r2SCAN predicts that CaCoIr$_2$Ga$_4$ [R$\bar{3}$m] has a heat of formation of -0.48 eV/atom. r2SCAN+U gives Y$_2$MgNiO$_6$ [R$\bar{3}$] a 11 component of the elastic stiffness tensor in Voigt notation of 298 GPa, a 12 component of the elastic stiffness tensor in Voigt notation of 123 GPa, a 13 component of the elastic stiffness tensor in Voigt notation of 87.8 GPa, a 33 component of the elastic stiffness tensor in Voigt notation of 283 GPa, a 44 component of the elastic stiffness tensor in Voigt notation of 64.1 GPa and a 14 component of the elastic stiffness tensor in Voigt notation of -23.3 GPa.